Calculated properties

* monoclinic LaAuSi3 [P2/m]: r²SCAN real part of the relative permittivity at 633 nm 6.2, dielectric loss factor ε″ at 633 nm wavelength 22
* Sr3MgCu3 [Cmcm]: r²SCAN (remark: metallic, and in good metals electrons carry most of the heat) ratio of bulk modulus to shear modulus 2.08, compressional wave velocity 3.53 km/s, S-wave velocity V_S 1.91 km/s, average sound speed v_avg 2.13 km/s, T_Debye 212 K, minimum lattice thermal conductivity 0.45 W/(m·K)
* cubic AuIr2Te4 [Fd-3m]: r²SCAN+rVV10 unscreened Drude plasma frequency ħω_p 2.54 eV, lowest bulk plasmon energy 18.37 eV, solar-weighted absorptance of an optically thick sample 58 %, visible light transmission (VLT) through a 10 nm film 32 %, interband ε_2 averaged over 800–2500 nm 14
* V5MoFe4 [P4/mmm]: r²SCAN unscreened Drude plasma frequency ħω_p 4.34 eV, lowest bare plasma energy over all polarisations 3.34 eV, lowest bulk plasmon energy 15.08 eV, solar-weighted absorptance of an optically thick sample 40 %, visible light transmission (VLT) through a 10 nm film 18 %, hyperbolic spectral bandwidth Δ(ħω) 0.00 eV
* orthorhombic Y4CS3 [Cmmm]: r²SCAN CIE L* 52, a* coordinate in CIELAB color space -5, CIE 1976 b* coordinate -3, CIELAB chroma C* 6
* monoclinic Na3FeSiO4(CO3) [P21/m]: r²SCAN+U shifted to the HSE06 gap direct absorption onset at α = 1 μm⁻¹ 4.14 eV, computed optical absorption onset relative to E_g 0.08 eV, direct absorption onset at α = 10 μm⁻¹ 4.43 eV, coefficient of direct absorption for 589 nm light 0.00 per μm, limiting efficiency of a 0.5-micrometre-thick solar cell based on the direct absorption spectrum 0.0 %
* monoclinic V2O3F3 [C2]: HSE06 maximum magnitude of the atomic-sphere moment μ(V) 0.78 μB
* monoclinic LiCrP2O7 [C2]: HSE06 maximum magnitude of the atomic-sphere moment μ(Cr) 2.45 μB
* orthorhombic Li2CuO2 [Immm]: r²SCAN bandgap pressure coefficient α_P 5.2 meV/GPa, computed V(dE_g/dV) -0.49 eV, computed derivative of the smallest direct gap with respect to ln V -0.29 eV, logarithmic derivative of the magnetic moment with respect to volume 0.09, bulk modulus of elasticity 95.2 GPa
* tetragonal Sr2CoN2 [I4/mmm]: r²SCAN energy separation to the next valence band of the same spin 0.15 eV
* tetragonal Ti3FeRu4 [P4/mmm]: r²SCAN shear modulus G 115 GPa, Young's modulus E 295 GPa, ν 0.29, D_calc 8.87 g/cm3, bulk modulus of elasticity 229 GPa, universal elastic anisotropy index 0.18
* Tl2CaCl4 [Pbca]: r²SCAN+rVV10 Bader partial charge averaged over Tl sites 0.75 e, Bader partial charge averaged over Ca sites 1.59 e, Bader partial charge averaged over Cl sites -0.77 e
* orthorhombic VCrAs2 [Pmc21]: r²SCAN logarithmic derivative of the magnetic moment with respect to volume 0.95, bulk modulus of elasticity 94.3 GPa
* rhombohedral LaPdAuZn [R3m]: r²SCAN (remark: metallic, and in good metals electrons carry most of the heat) ratio of bulk modulus to shear modulus 2.95, compressional wave velocity 3.60 km/s, S-wave velocity V_S 1.74 km/s, average sound speed v_avg 1.96 km/s, T_Debye 210 K, minimum lattice thermal conductivity 0.51 W/(m·K)
* monoclinic LaCrAl11 [C2/m]: r²SCAN shear modulus G 48.2 GPa, Young's modulus E 121 GPa, ν 0.26, D_calc 3.60 g/cm3, bulk modulus of elasticity 83.3 GPa, universal elastic anisotropy index 0.31
* monoclinic Mg3Pd6Zn [P21/m]: r²SCAN density of states at the Fermi level 0.30 per eV per atom